Crystal; Symmetry; Case; Method; Remark; Result; observed
In6SSe3Te2; Cm, monoclinic; -; revPBE+D3(BJ); -; computed band gap 0.42 eV; -
AsNa3Se4; P-42_1c, tetragonal; (100)-oriented surface, 14.8 Å slab; PET-MAD-S 1.6+D3(BJ) (machine-learned potential); -; E_surf 0.41 J/m²; -
fcc H3La; -; (110)-oriented surface, 9.7 Å slab; DFT-PBEsol; -; E_surf 0.91 J/m²; -
Al3As4B; Amm2, orthorhombic; Si incorporated on the B sublattice, 1 in every 4 substituted; DFT-PBEsol; -; ΔE_sub -0.82 eV; -
pyrite-type PtBi2; Pa-3; -; optB86b-vdW; -; density of states within about 0.4 eV of the Fermi energy 0.360 states/eV per atom; -
BaSrCoNiO5; Pmmm; -; DFT-PBEsol; -; "density of states within about 0.4 eV of the Fermi energy 0.700 states/eV per atom; DOS spin polarization near E_F -78.77 %; highest spin moment of any atom 2.365 Bohr magnetons"; -
TiPtSi2; Pmn21; -; DFT-PBE; -; density of states within about 0.2 eV of the Fermi energy 0.425 states/eV per atom; -
orthorhombic PtSi; -; -; DFT (LDA); -; density of states within about 0.2 eV of the Fermi energy 0.237 states/eV per atom; -
diamond cubic Si; -; (111)-oriented surface, H-terminated 12.6 Å slab; DFT-PBEsol; -; computed band gap 0.90 eV; bulk Si (cubic, Fd-3m): band gap 1.12 eV (298 K)
2H ε-GaSe; -; Ge incorporated on the Ga sublattice (site 1 of 2), 1 in every 16 substituted; DFT (LDA); -; ΔE_sub 1.59 eV; -
rhombohedral Sb; R-3m, rhombohedral; neutral Sb interstitial, 32-site supercell, all Δμ = 0 relative to the elemental phases; SevenNet-0 (machine-learned potential); -; E_form 1.77 eV; -
zirconium platinum selenide (ZrPtSe4); P2/m, monoclinic; two-dimensional crystal, 4 layers thick; PBE+D3(BJ); doubtful: the cells may differ in a second way, such as a distortion that only some of them made, so their differences needn't come from the stated change; energy of cleavage -0.08 J/m²; -
GeSb2Se2Te2; R3m, rhombohedral; two-dimensional crystal, number of layers: 1; rev-vdW-DF2; -; computed band gap 0.64 eV; -
lead hafnium titanium oxide (Pb2HfTiO6); P4/mmm, tetragonal; -; r²SCAN+rVV10; -; formation energy per atom -2.67 eV atom⁻¹; -
BiS3Sb; -; neutral antisite Sb on the S sublattice (next to 1 Bi and 2 Sb) in a sheet, 20-atom supercell; DFT-HSE06; doubtful; ionization potential (IP) 6.22 eV; -
Sc2TaNbO8; C222; -; mBJ; doubtful; electron effective mass 0.67 m_0; -
HfZrN2; P4/mmm; -; DFT-PBE; -; "a 3.229 Å; c lattice constant 4.563 Å; calculated density 10.39 g/cc; mean nearest-neighbor separation 2.281 Å; shortest nearest-neighbor distance 2.281 Å"; -
Nb-V compound Nb3V; Pmma, orthorhombic; (100)-oriented surface, 4.8 Å slab; DFT-PBEsol; -; E_surf 2.46 J/m²; -
yttrium chloride (YCl3); C2/m, monoclinic; two-dimensional crystal, 2 layers thick; r²SCAN+D3(BJ); doubtful; electron effective mass 1.41 m_0; -
ClCuGaP; R3m, rhombohedral; -; DFT-PBE; -; computed lowest direct bandgap 1.323 eV; -
Rb2Pt3S4; Fmmm; Cs substituting for Rb, 1 in 8; PBE0@PBE; -; "computed largest spacing between adjacent energy levels near the Fermi level 3.227 eV; computed HOMO-LUMO gap 3.227 eV"; -
LaNbO4Pb2S2; Pmm2, orthorhombic; -; DFT-PBEsol; -; "calculated density 6.208 g/cc; mean nearest-neighbor separation 2.160 Å; a 4.160 Å; lattice parameter b 7.823 Å; c lattice constant 6.364 Å; avg. NN distance (O) 1.962 Å"; -
In4AlAs5; Cm; neutral As vacancy (site 3 of 5), 30-atom cell, from the pure elements; PET-OMat-S (machine-learned potential); -; E_form 2.09 eV; -
indium aluminum gallium nitride (In4AlGaN6); Cm, monoclinic; -; r²SCAN+rVV10; -; atomic volume 13.8 Å³/atom; -